Q: What does r²SCAN give for HfOsAs in P-62m, hexagonal?
A: The net magnetization is 0.0 μB/atom.

Task: estimate the r²SCAN result for MgPtGa₂ in Fm-3m, cubic.
Answer: spectrally averaged (700–1350 nm) volume-normalised absorption of a small nanosphere in water 5.2 μm² per μm³ and spectrally averaged (400–700 nm) volume-normalised absorption of a small nanosphere in water 12.7 μm² per μm³

Task: estimate the HSE result for Cs₂KCa₂F₇ in I4/mmm, tetragonal.
Answer: enthalpy of formation -3.4 eV per atom

Task: estimate the PET-OMat, anharmonic (SCPH), static frequency at 300 K, on a structure that the potential relaxed and DFT didn't result for Ba₂AsH in R-3m, rhombohedral (temperature: 300).
Answer: static SCPH frequency of the lowest zone-center optical mode at 300 K using an MLIP 63 cm^-1